First-principles data

compound; space group; method; bulk modulus [GPa]
monoclinic Cu3TiTa3O11; No. 9; r²SCAN+U; 211
orthorhombic Ba2Ni2Cu; No. 64; DFT (r2SCAN); 38
triclinic In2GaAlSiTe4; No. 1; DFT (r2SCAN); 33
orthorhombic Tl2Au4S3; No. 59; DFT (r2SCAN); 27